Relaxed structures from a DFT study of these cases:
- an O vacancy with added H and F near the interface of SiO2 on the polar faces of 4H-SiC
- an O vacancy near the interface of SiO2 on the polar faces of 4H-SiC

They can include metastable forms and reference structures, such as a clean host or a free molecule. Learned potentials proposed many of the starting structures, and made any amorphous part.

A periodic cell (C91FH9O62Si120, charge +1, net moment 1 μB), relaxed in r2SCAN:
283
Lattice="11.0972 0 0 -0.4268 11.089 0 -0.8096 0.6209 25.9901" pbc="T T T"
C 4.062 4.634 0.495
C 4.93 1.637 0.642
C 3.175 7.623 0.614
C 10.853 0.109 0.75
C 7.965 1.037 0.722
C 1.889 2.38 0.747
C 0.976 5.3 0.716
C 6.161 6.86 0.686
C 8.277 9.026 0.683
C 2.321 10.557 0.744
C 10.017 3.051 0.772
C 7.037 3.887 0.762
C 9.186 6.064 0.804
C 0.186 8.286 0.788
C 5.307 9.815 0.77
Si 3.625 2.899 1.229
Si 2.757 5.852 1.161
Si 6.601 2.173 1.335
Si 5.743 5.127 1.282
Si 7.857 7.319 1.339
Si 4.882 8.084 1.321
Si 1.898 8.816 1.33
Si 7.037 10.319 1.261
Si 1.463 0.659 1.366
Si 0.61 3.577 1.372
Si 8.741 4.315 1.379
Si -0.222 6.583 1.423
Si 9.986 9.496 1.363
Si 4.036 11.04 1.351
Si 9.636 1.363 1.483
C 2.755 5.842 3.114
C 1.474 0.666 3.246
C 6.6 2.148 3.222
C 3.624 2.897 3.153
C 0.624 3.607 3.25
C 5.734 5.109 3.182
C 7.881 7.317 3.221
C 4.883 8.07 3.204
C 1.91 8.803 3.218
C 10.005 9.518 3.245
C 7.04 10.309 3.179
C 4.04 11.034 3.229
C 9.608 1.386 3.318
C 8.741 4.353 3.251
C -0.216 6.57 3.277
Si 6.177 0.426 3.848
Si 3.19 1.176 3.845
Si 5.316 3.384 3.83
Si 2.345 4.125 3.81
Si 7.444 5.592 3.842
Si 4.454 6.338 3.81
Si 1.502 7.07 3.84
Si 6.597 8.568 3.824
Si 0.217 1.893 3.907
Si 8.304 2.63 3.878
Si 10.45 4.842 3.88
Si 9.587 7.802 3.876
Si 3.612 9.304 3.852
Si 0.624 10.024 3.867
Si 8.732 10.748 3.886
C 6.178 0.415 5.743
C 3.191 1.171 5.749
C 5.32 3.379 5.732
C 2.349 4.125 5.722
C 7.449 5.593 5.735
C 4.461 6.34 5.716
C 1.5 7.072 5.738
C 6.597 8.562 5.725
C 3.615 9.301 5.749
C 0.209 1.896 5.783
C 8.305 2.629 5.761
C 10.45 4.848 5.761
C 9.592 7.806 5.761
C 0.629 10.028 5.763
C 8.732 10.753 5.768
Si 5.737 5.109 6.35
Si 1.49 0.667 6.393
Si 9.589 1.393 6.375
Si 6.593 2.136 6.366
Si 3.619 2.893 6.372
Si 0.647 3.627 6.371
Si 8.735 4.359 6.363
Si 2.77 5.843 6.371
Si -0.209 6.577 6.362
Si 7.872 7.324 6.352
Si 4.892 8.063 6.358
Si 1.915 8.797 6.379
Si 10.02 9.531 6.388
Si 7.023 10.275 6.384
Si 4.044 11.024 6.378
C 9.591 1.391 8.25
C 8.74 4.357 8.243
C 5.735 5.111 8.237
C -0.204 6.583 8.243
C 7.872 7.33 8.231
C 1.49 0.67 8.287
C 6.591 2.127 8.252
C 3.619 2.889 8.272
C 0.652 3.628 8.254
C 2.768 5.842 8.274
C 4.895 8.06 8.255
C 1.917 8.798 8.275
C 10.024 9.537 8.277
C 7.025 10.277 8.28
C 4.044 11.021 8.279
Si 10.047 3.107 8.843
Si 7.002 3.859 8.832
Si 9.171 6.113 8.823
Si 7.888 0.918 8.901
Si 4.888 1.656 8.922
Si 1.919 2.401 8.915
Si 4.043 4.609 8.908
Si 1.061 5.348 8.902
Si 6.174 6.83 8.882
Si 3.198 7.566 8.907
Si 0.209 8.302 8.897
Si 8.311 9.042 8.893
Si 5.317 9.78 8.908
Si 2.342 10.524 8.912
Si -0.651 11.266 8.905
C 10.059 3.096 10.71
C 6.995 3.846 10.686
C 9.172 6.117 10.677
C 7.903 0.922 10.81
C 4.875 1.666 10.848
C 1.915 2.41 10.832
C 4.047 4.613 10.825
C 1.059 5.344 10.818
C 6.177 6.827 10.788
C 3.201 7.567 10.82
C 0.207 8.297 10.796
C 8.316 9.039 10.787
C 5.319 9.768 10.813
C 2.344 10.527 10.807
C -0.648 11.275 10.811
Si 8.738 4.353 11.104
Si 1.496 0.676 11.415
Si 9.6 1.425 11.443
Si 6.609 2.142 11.436
Si 0.61 3.624 11.445
Si 5.784 5.088 11.389
Si 2.771 5.845 11.446
Si -0.25 6.564 11.395
Si 7.894 7.3 11.386
Si 1.912 8.803 11.417
Si 10.026 9.542 11.399
Si 7.031 10.279 11.413
Si 3.608 2.905 11.483
Si 4.909 8.055 11.455
Si 4.059 11.009 11.473
C 8.751 4.343 12.833
C 1.5 0.683 13.302
C 5.824 5.084 13.287
C -0.278 6.537 13.307
C 7.912 7.268 13.297
C 1.89 8.793 13.303
C 10.036 9.56 13.285
C 7.079 10.229 13.312
Si 6.194 0.42 13.448
C 9.594 1.45 13.441
C 6.649 2.216 13.403
C 0.572 3.628 13.406
C 2.787 5.858 13.36
C 4.923 8.052 13.415
C 3.992 10.964 13.448
C 3.595 2.921 13.471
Si 7.65 5.439 13.808
Si 8.379 2.889 13.891
Si 10.208 4.8 13.855
Si 4.553 6.296 13.922
Si 1.426 7.071 13.896
Si 9.604 7.816 13.864
Si 0.637 10.042 13.891
Si 8.747 10.773 13.942
Si 3.183 1.162 13.975
Si 0.231 1.883 13.986
Si 5.358 3.42 13.966
Si 2.248 4.198 14.031
Si 6.667 8.513 13.966
Si 3.559 9.201 14.048
C 8.743 4.413 15.163
H 1.27 7.147 15.344
O 9.529 7.953 15.504
O 5.472 3.595 15.62
O 4.75 6.15 15.566
O 6.96 8.576 15.612
O 0.712 10.224 15.55
O 8.715 10.524 15.586
O 3 1.089 15.697
O 0.443 1.68 15.665
O 1.98 4.466 15.657
O 3.338 8.938 15.684
F 5.534 11.446 15.754
Si 8.464 9.004 16.14
Si 1.501 0.556 16.244
H 8.732 4.463 16.25
Si 5.145 4.903 16.522
H 3.954 1.399 16.789
H 10.307 1.795 16.999
Si 2.359 5.116 17.093
O 2.394 6.731 17.12
Si 3.044 8.218 17.12
Si 6.168 0.681 17.287
O 3.839 4.536 17.42
O 7.274 1.792 17.45
O 4.663 1.458 17.584
O 6.229 5.268 17.664
O 8.671 8.955 17.722
O 1.649 0.427 17.845
O 9.895 1.502 17.826
O 4.497 8.104 17.824
O 5.922 10.373 18.009
O 2.079 9.11 18.077
O 1.449 4.554 18.311
Si 8.564 2.154 18.41
O 8.691 3.765 18.536
O 8.889 6.471 18.729
Si 5.486 8.96 18.74
Si 8.349 7.982 18.967
Si 1.431 10.311 18.95
Si 4.428 2.224 19.142
O 6.733 8.027 19.113
Si 5.829 5.005 19.246
O 2.89 2.568 19.308
O 5.436 3.422 19.342
Si 8.65 5.068 19.513
O 0.007 10.012 19.627
Si 1.789 3.717 19.663
H 4.757 5.857 19.745
O 8.181 1.417 19.787
O 4.999 1.018 20.016
O 7.16 5.169 20.145
O 4.733 9.415 20.078
O 0.438 3.012 20.192
O 2.445 10.682 20.183
O 9.006 8.598 20.291
O 9.738 4.879 20.68
Si 4.002 10.721 20.662
Si 10.066 9.689 20.832
O 2.392 4.641 20.867
Si 8.66 1.161 21.309
Si -0.569 3.62 21.332
O 9.25 10.989 21.34
O 1.036 6.698 21.736
O 9.478 2.487 21.753
O -0.225 9.024 22.061
O 7.316 0.945 22.193
Si 1.635 5.256 22.183
O 4.459 10.8 22.194
O 0.392 4.225 22.503
Si 0.193 7.638 22.759
Si 5.607 11.554 23.084
O 9.963 6.8 23.195
O 2.531 5.524 23.493
O 5.24 1.601 23.867
O 1.152 7.915 24.033
O 8.846 4.456 24.081
O 4.075 3.701 24.202
O 2.625 1.573 24.349
O 9.787 2.036 24.307
O 5.077 5.985 24.297
O 3.944 8.182 24.251
O 6.685 8.235 24.264
O 2.391 10.112 24.316
O 8.693 10.394 24.311
O 6.137 10.619 24.264
O 0 11.224 24.32
Si 9.592 5.877 24.468
Si 3.674 5.181 24.604
Si 4.061 2.216 24.761
Si 5.326 7.507 24.811
Si 2.45 8.559 24.759
Si 7.313 9.666 24.822
Si 1.5 11.311 24.894
Si 9.636 11.626 24.88
Si 8.812 3.121 25.038
O 7.468 2.124 25.311
O -0.087 5.67 25.272
O 8.546 6.757 25.344
H 0.999 3.013 25.641
H 6.262 4.497 25.657
H -0.643 8.859 25.682
H 4.463 10.446 25.667

A periodic cell (C91FH9O62Si120, charge +1, net moment 1 μB), relaxed in r2SCAN:
283
Lattice="11.0972 0 0 -0.4268 11.089 0 -0.8096 0.6209 25.9901" pbc="T T T"
C 4.072 4.629 0.481
C 4.947 1.626 0.623
C 3.181 7.62 0.612
C 7.973 1.036 0.72
C 1.895 2.374 0.745
C 0.983 5.296 0.717
C 6.168 6.856 0.686
C 8.285 9.022 0.688
C 2.331 10.554 0.745
C 10.865 0.097 0.767
C 10.021 3.047 0.782
C 7.043 3.884 0.765
C 9.193 6.062 0.804
C 0.193 8.281 0.793
C 5.318 9.809 0.763
Si 3.637 2.89 1.207
Si 2.766 5.846 1.151
Si 6.607 2.168 1.329
Si 5.747 5.123 1.273
Si 7.862 7.316 1.335
Si 4.888 8.079 1.313
Si 1.906 8.812 1.324
Si 7.045 10.316 1.252
Si 4.047 11.037 1.34
Si 1.472 0.653 1.366
Si 0.616 3.572 1.368
Si 8.746 4.312 1.379
Si -0.215 6.578 1.422
Si 9.992 9.488 1.367
Si 9.645 1.356 1.482
C 3.628 2.891 3.145
C 2.759 5.835 3.113
C 1.477 0.661 3.249
C 6.603 2.145 3.221
C 5.736 5.105 3.18
C 7.883 7.312 3.222
C 4.887 8.065 3.203
C 1.913 8.797 3.217
C 7.043 10.306 3.179
C 4.045 11.029 3.224
C 9.609 1.381 3.32
C 0.626 3.602 3.251
C 8.742 4.35 3.255
C -0.214 6.563 3.279
C 10.006 9.511 3.251
Si 6.179 0.423 3.842
Si 3.194 1.171 3.835
Si 5.317 3.38 3.821
Si 2.348 4.117 3.803
Si 7.444 5.587 3.838
Si 4.456 6.333 3.804
Si 1.504 7.064 3.833
Si 6.6 8.564 3.818
Si 3.614 9.3 3.843
Si 0.218 1.889 3.905
Si 8.305 2.626 3.875
Si 10.452 4.836 3.878
Si 9.588 7.795 3.873
Si 0.627 10.018 3.861
Si 8.734 10.745 3.884
C 6.176 0.413 5.742
C 3.19 1.165 5.743
C 5.318 3.374 5.73
C 2.345 4.116 5.725
C 7.447 5.588 5.738
C 4.459 6.334 5.717
C 1.496 7.065 5.737
C 6.597 8.558 5.726
C 3.612 9.297 5.744
C 0.206 1.89 5.785
C 8.302 2.626 5.764
C 10.447 4.841 5.764
C 9.589 7.799 5.761
C 0.628 10.021 5.759
C 8.731 10.751 5.772
Si 5.735 5.101 6.345
Si 7.872 7.319 6.349
Si 4.888 8.061 6.347
Si 1.488 0.66 6.381
Si 9.586 1.393 6.377
Si 6.59 2.134 6.364
Si 3.618 2.883 6.364
Si 0.64 3.619 6.373
Si 8.732 4.354 6.361
Si 2.765 5.836 6.361
Si -0.215 6.57 6.359
Si 1.911 8.79 6.37
Si 10.018 9.524 6.379
Si 7.02 10.273 6.375
Si 4.042 11.02 6.369
C 5.73 5.101 8.243
C -0.217 6.573 8.247
C 7.869 7.323 8.238
C 4.886 8.06 8.248
C 1.485 0.661 8.275
C 9.583 1.393 8.263
C 6.586 2.128 8.259
C 3.617 2.876 8.269
C 0.638 3.619 8.266
C 8.731 4.353 8.251
C 2.758 5.835 8.264
C 1.908 8.789 8.267
C 10.018 9.529 8.268
C 7.017 10.277 8.272
C 4.039 11.017 8.273
Si 7.006 3.855 8.841
Si 9.164 6.097 8.832
Si 7.877 0.913 8.899
Si 4.887 1.646 8.925
Si 1.915 2.389 8.903
Si 10.026 3.113 8.866
Si 4.026 4.599 8.888
Si 1.053 5.342 8.898
Si 6.16 6.831 8.859
Si 3.188 7.559 8.896
Si 0.2 8.291 8.89
Si 8.303 9.048 8.872
Si 5.31 9.78 8.9
Si 2.337 10.514 8.897
Si -0.655 11.258 8.89
C 6.996 3.853 10.72
C 9.154 6.101 10.709
C 7.88 0.919 10.812
C 1.915 2.392 10.807
C 10.025 3.109 10.764
C 4.013 4.597 10.802
C 1.047 5.337 10.81
C 6.156 6.832 10.763
C 3.189 7.56 10.806
C 0.193 8.28 10.792
C 8.303 9.058 10.772
C 5.309 9.779 10.811
C 2.335 10.512 10.789
C -0.657 11.262 10.783
C 4.888 1.646 10.869
Si 8.719 4.36 11.214
Si 5.727 5.092 11.32
Si 7.876 7.331 11.316
Si 1.484 0.66 11.393
Si 9.594 1.396 11.436
Si 0.624 3.607 11.429
Si 2.752 5.843 11.441
Si -0.253 6.548 11.412
Si 4.886 8.062 11.446
Si 1.899 8.792 11.41
Si 10.023 9.534 11.388
Si 7.017 10.279 11.414
Si 6.615 2.155 11.451
Si 3.6 2.887 11.492
Si 4.023 10.989 11.47
C 8.685 4.381 13.041
C 1.497 0.655 13.247
C 5.734 5.093 13.225
C 7.874 7.333 13.241
C 0.603 3.588 13.335
C -0.29 6.502 13.335
C 1.877 8.79 13.284
C 10.02 9.528 13.263
C 7.021 10.281 13.302
C 9.612 1.4 13.378
C 6.648 2.173 13.401
C 2.76 5.855 13.351
C 4.896 8.056 13.393
C 4.027 10.973 13.405
C 3.597 2.913 13.468
Si 7.448 5.599 13.464
Si 6.179 0.422 13.911
Si 10.308 4.723 13.909
Si 4.496 6.318 13.927
Si 1.416 7.077 13.903
Si 9.596 7.8 13.868
Si 6.616 8.561 13.947
Si 0.622 10.033 13.882
Si 8.737 10.746 13.918
Si 3.17 1.135 13.972
Si 0.251 1.847 13.958
Si 8.425 2.761 13.953
Si 5.359 3.4 13.973
Si 2.244 4.181 14.023
Si 3.541 9.213 14.046
C 9.342 3.812 15.295
H 1.246 7.176 15.342
F 6.156 0.461 15.503
O 4.761 6.147 15.542
O 9.467 7.924 15.492
O 0.668 10.2 15.525
O 8.717 10.502 15.548
O 2.975 0.999 15.6
O 0.47 1.649 15.607
O 5.566 3.661 15.584
O 1.889 4.477 15.617
O 6.945 8.554 15.564
O 3.312 8.922 15.658
Si 8.423 9.01 16.145
Si 1.541 0.526 16.229
H 9.193 4.021 16.349
Si 5.12 4.9 16.539
H 10.44 1.935 16.893
O 2.371 6.726 17.044
Si 2.3 5.116 17.066
Si 3.012 8.215 17.115
O 3.775 4.513 17.341
O 7.497 1.727 17.483
O 5.968 10.266 17.648
O 6.162 5.255 17.707
O 8.649 8.973 17.716
O 10.148 1.783 17.802
O 4.45 8.072 17.822
O 1.211 11.47 17.825
O 4.873 1.446 17.975
Si 6.355 0.747 18.113
O 2.015 9.067 18.061
O 1.363 4.628 18.287
Si 8.749 2.284 18.376
O 8.711 3.913 18.48
Si 5.47 9.04 18.599
O 8.877 6.568 18.807
Si 1.399 10.282 18.949
Si 8.287 8.062 19.006
O 6.673 8.088 19.104
O 2.775 2.631 19.181
Si 4.338 2.271 19.283
Si 5.759 5.066 19.314
H 6.603 0.665 19.538
Si 8.619 5.141 19.539
O 5.258 3.553 19.555
Si 1.718 3.753 19.623
O -0.052 10.01 19.596
H 4.749 6.027 19.741
O 8.559 1.634 19.828
O 4.724 9.716 19.846
O 0.367 3.087 20.211
O 7.127 5.223 20.16
O 2.361 10.569 20.238
O 8.899 8.734 20.326
O 4.541 1.298 20.554
O 9.667 4.917 20.741
Si 3.911 10.791 20.724
O 2.361 4.67 20.825
Si 10.05 9.741 20.847
Si 8.757 1.246 21.366
Si -0.595 3.687 21.386
O 9.33 11.062 21.438
O 1.066 6.74 21.736
O 9.512 2.558 21.946
O -0.236 9.03 22.049
O 7.336 0.954 22.125
Si 1.655 5.287 22.157
O 4.562 10.587 22.2
O 0.398 4.298 22.528
Si 0.198 7.657 22.749
Si 5.635 11.51 23.02
O 9.975 6.81 23.199
O 2.576 5.528 23.465
O 5.211 1.543 23.785
O 1.147 7.933 24.038
O 8.849 4.464 24.101
O 4.128 3.695 24.202
O 5.11 5.983 24.3
O 3.947 8.168 24.256
O 6.688 8.25 24.268
O 2.416 10.119 24.324
O 8.737 10.365 24.334
O 6.206 10.671 24.266
O 0.017 11.221 24.328
O 2.625 1.586 24.354
O 9.8 2.03 24.368
Si 9.606 5.883 24.464
Si 3.703 5.174 24.58
Si 4.089 2.195 24.719
Si 5.336 7.509 24.806
Si 2.456 8.561 24.752
Si 7.334 9.671 24.82
Si 1.516 11.316 24.891
Si 9.657 11.612 24.896
Si 8.81 3.125 25.045
O 7.447 2.152 25.311
O -0.077 5.667 25.277
O 8.562 6.768 25.347
H 0.997 3.004 25.64
H 6.269 4.493 25.661
H -0.641 8.854 25.687
H 4.479 10.442 25.66

A periodic cell (C91FH9O62Si120, charge +2), relaxed in HSE06:
283
Lattice="11.0972 0 0 -0.4268 11.089 0 -0.8096 0.6209 25.9901" pbc="T T T"
C 4.055 4.63 0.508
C 3.165 7.62 0.631
C 7.96 1.041 0.738
C 4.929 1.631 0.658
C 0.967 5.295 0.728
C 6.152 6.858 0.707
C 8.268 9.028 0.704
C 10.848 0.11 0.773
C 1.884 2.376 0.768
C 10.011 3.047 0.798
C 7.029 3.885 0.784
C 9.181 6.063 0.811
C 0.179 8.285 0.81
C 5.303 9.813 0.786
C 2.315 10.555 0.765
Si 3.623 2.894 1.239
Si 2.748 5.848 1.173
Si 5.733 5.125 1.295
Si 7.85 7.317 1.349
Si 4.873 8.082 1.334
Si 1.892 8.814 1.346
Si 7.031 10.322 1.276
Si 1.457 0.657 1.385
Si 6.595 2.171 1.354
Si 0.604 3.574 1.39
Si 8.734 4.315 1.395
Si -0.229 6.58 1.439
Si 9.978 9.495 1.379
Si 4.031 11.038 1.365
Si 9.63 1.36 1.504
C 2.748 5.838 3.127
C 6.592 2.146 3.241
C 3.618 2.894 3.167
C 5.725 5.107 3.197
C 7.873 7.315 3.235
C 4.875 8.068 3.219
C 1.903 8.8 3.235
C 7.032 10.308 3.195
C 4.033 11.031 3.245
C 1.467 0.663 3.265
C 9.6 1.383 3.339
C 0.617 3.604 3.269
C 8.733 4.352 3.268
C -0.224 6.567 3.294
C 9.997 9.517 3.262
Si 5.308 3.383 3.838
Si 2.34 4.122 3.817
Si 7.435 5.59 3.849
Si 4.446 6.337 3.817
Si 1.495 7.067 3.846
Si 6.589 8.567 3.829
Si 6.169 0.424 3.857
Si 3.183 1.174 3.852
Si 0.209 1.891 3.918
Si 8.296 2.628 3.887
Si 10.443 4.839 3.889
Si 9.579 7.799 3.883
Si 3.604 9.302 3.86
Si 0.616 10.021 3.876
Si 8.724 10.745 3.896
C 5.312 3.376 5.743
C 2.343 4.121 5.733
C 7.44 5.591 5.745
C 4.452 6.339 5.726
C 1.493 7.069 5.746
C 6.588 8.561 5.734
C 6.168 0.412 5.754
C 3.183 1.168 5.76
C 0.2 1.892 5.796
C 8.296 2.627 5.772
C 10.442 4.845 5.771
C 9.583 7.803 5.77
C 3.606 9.299 5.759
C 0.62 10.025 5.775
C 8.723 10.749 5.78
Si 5.728 5.107 6.348
Si 1.481 0.663 6.392
Si 9.579 1.39 6.375
Si 6.584 2.133 6.364
Si 3.612 2.889 6.374
Si 0.64 3.624 6.369
Si 8.726 4.357 6.362
Si 2.762 5.84 6.37
Si -0.217 6.574 6.359
Si 7.863 7.323 6.35
Si 4.883 8.062 6.357
Si 1.906 8.793 6.378
Si 10.01 9.527 6.388
Si 7.014 10.272 6.383
Si 4.035 11.021 6.377
C 8.73 4.355 8.249
C 5.726 5.109 8.24
C -0.212 6.58 8.243
C 7.861 7.33 8.234
C 1.48 0.666 8.292
C 9.578 1.387 8.256
C 6.581 2.123 8.257
C 3.613 2.883 8.283
C 0.645 3.625 8.255
C 2.759 5.839 8.276
C 4.886 8.061 8.262
C 1.907 8.795 8.278
C 10.012 9.533 8.283
C 7.014 10.276 8.286
C 4.034 11.018 8.286
Si 10.04 3.103 8.833
Si 6.992 3.857 8.819
Si 9.162 6.113 8.811
Si 7.876 0.915 8.895
Si 4.883 1.649 8.917
Si 1.909 2.398 8.908
Si 4.033 4.607 8.9
Si 1.052 5.344 8.895
Si 6.164 6.829 8.873
Si 3.188 7.562 8.9
Si 0.198 8.297 8.888
Si 8.298 9.041 8.886
Si 5.308 9.779 8.902
Si 2.331 10.519 8.9
Si -0.662 11.263 8.896
C 10.052 3.09 10.702
C 6.983 3.848 10.68
C 9.161 6.119 10.667
C 7.88 0.919 10.82
C 1.908 2.406 10.827
C 4.038 4.608 10.818
C 1.05 5.34 10.812
C 6.165 6.828 10.78
C 3.192 7.564 10.815
C 0.195 8.293 10.788
C 8.299 9.04 10.793
C 5.31 9.78 10.824
C 2.327 10.521 10.807
C -0.663 11.272 10.803
C 4.881 1.648 10.866
Si 8.735 4.353 11.077
Si 1.475 0.675 11.393
Si 9.591 1.425 11.433
Si 6.61 2.168 11.412
Si 0.601 3.623 11.434
Si 5.77 5.092 11.372
Si 2.759 5.84 11.435
Si -0.26 6.558 11.381
Si 7.882 7.293 11.373
Si 4.898 8.051 11.446
Si 1.897 8.79 11.403
Si 10.016 9.537 11.381
Si 7.028 10.271 11.4
Si 4.021 10.993 11.438
Si 3.599 2.905 11.468
C 8.736 4.335 12.805
C 1.487 0.675 13.288
C 5.818 5.078 13.261
C 2.779 5.856 13.347
C -0.29 6.529 13.289
C 7.898 7.265 13.278
C 1.879 8.792 13.289
C 10.016 9.554 13.261
C 7.028 10.267 13.321
C 9.585 1.447 13.425
C 6.624 2.176 13.392
C 0.559 3.625 13.394
C 4.914 8.048 13.4
C 4.025 10.977 13.434
C 3.581 2.926 13.46
Si 6.193 0.424 13.774
Si 10.191 4.794 13.832
Si 7.639 5.432 13.783
Si 9.592 7.806 13.841
Si 3.168 1.168 13.882
Si 8.374 2.885 13.867
Si 5.345 3.426 13.948
Si 4.546 6.288 13.907
Si 1.413 7.062 13.883
Si 0.615 10.028 13.865
Si 8.743 10.772 13.924
Si 0.218 1.886 13.967
Si 2.23 4.205 14.025
Si 6.657 8.502 13.95
Si 3.55 9.181 14.034
C 8.721 4.402 15.127
H 1.255 7.144 15.329
O 4.772 6.151 15.538
O 9.528 7.942 15.473
O 0.667 10.204 15.524
F 6.063 0.434 15.641
O 0.431 1.674 15.643
O 5.48 3.605 15.587
O 1.971 4.462 15.645
O 6.969 8.576 15.582
O 8.716 10.508 15.557
O 2.939 1.04 15.656
O 3.324 8.96 15.664
Si 8.472 8.99 16.122
H 8.706 4.446 16.213
Si 1.389 0.509 16.264
H 3.624 1.288 16.339
Si 5.157 4.909 16.507
H 10.358 1.922 17.057
Si 2.364 5.122 17.081
O 2.397 6.736 17.069
Si 3.039 8.222 17.106
Si 6.177 0.733 17.295
O 7.374 1.752 17.381
O 3.845 4.551 17.381
O 4.743 1.463 17.579
O 6.24 5.268 17.639
O 8.703 8.939 17.692
O 9.963 1.542 17.849
O 4.491 8.12 17.795
O 1.198 11.484 17.834
O 5.932 10.359 17.869
O 2.061 9.101 18.051
O 1.473 4.569 18.306
Si 8.598 2.154 18.408
O 8.691 3.766 18.505
O 8.906 6.463 18.712
Si 5.506 8.982 18.679
Si 8.363 7.972 18.942
O 6.747 8.042 19.044
Si 1.438 10.285 18.963
Si 4.472 2.206 19.082
Si 5.846 4.995 19.228
O 2.931 2.582 19.25
O 5.464 3.42 19.31
Si 8.666 5.059 19.497
Si 1.834 3.712 19.648
O 0.021 9.995 19.642
H 4.774 5.853 19.72
O 8.192 1.411 19.771
O 4.788 9.467 20.017
O 4.99 1.049 20.054
O 7.177 5.173 20.121
O 0.482 3.003 20.168
O 2.473 10.655 20.162
O 9.008 8.588 20.265
O 9.756 4.843 20.65
Si 4.029 10.733 20.651
Si 10.064 9.664 20.836
O 2.418 4.639 20.856
Si 8.668 1.147 21.299
Si -0.535 3.595 21.304
O 9.238 10.961 21.325
O 9.519 2.454 21.726
O 1.048 6.679 21.749
O -0.24 8.987 22.061
O 7.324 0.945 22.183
Si 1.654 5.236 22.176
O 4.49 10.763 22.182
O 0.415 4.2 22.477
Si 0.199 7.612 22.769
Si 5.616 11.545 23.075
O 9.974 6.773 23.216
O 2.539 5.489 23.496
O 5.228 1.581 23.854
O 1.157 7.905 24.038
O 8.835 4.451 24.118
O 4.105 3.695 24.232
O 9.755 2.027 24.326
O 5.071 5.99 24.318
O 3.937 8.186 24.276
O 6.677 8.238 24.296
O 2.374 10.11 24.338
O 8.7 10.382 24.345
O 6.153 10.629 24.266
O -0.005 11.242 24.344
O 2.627 1.573 24.374
Si 9.588 5.867 24.493
Si 3.678 5.17 24.615
Si 4.07 2.205 24.769
Si 5.316 7.51 24.831
Si 2.442 8.559 24.774
Si 7.31 9.667 24.84
Si 1.494 11.316 24.914
Si 9.629 11.626 24.903
Si 8.797 3.115 25.065
O -0.098 5.664 25.307
O 7.451 2.13 25.352
O 8.55 6.754 25.369
H 0.993 3.006 25.664
H 6.252 4.494 25.68
H -0.65 8.86 25.706
H 4.462 10.445 25.684
